r2SCAN run on Sc₂TeS [P6₃/mmc, No. 194], (112̄0) surface plane, 5.7 Å film finished: work function = 3.23 eV